{"formula": "CoH(PF3)2* → CoH(PF3)* + PF3* on Si-terminated CoSi2(111)", "xc": "rev-vdW-DF2", "remark": "this method puts whole depositions too far uphill", "reaction energy relative to isolated adsorbed species, without coadsorbate interactions [eV]": -0.86}
{"formula": "α-cristobalite SiO2(101) with 4.9 single silanols per nm²", "case": "reaction Mo(CO)6 → Mo(CO)5* + CO (neutral ligand's displacement), 1.63 nm² cell", "xc": "rev-vdW-DF2//r2SCAN+rVV10", "remark": "not checked against measurements", "activation barrier relative to the adsorbed state [eV]": 1.33, "saddle-point energy relative to the separated reactants [eV]": 0.90, "barrier for the back reaction of the adsorbed products [eV]": 0.51, "Ea,overall incl. desorption (largest energy increase from any state to a later one) [eV]": 1.33}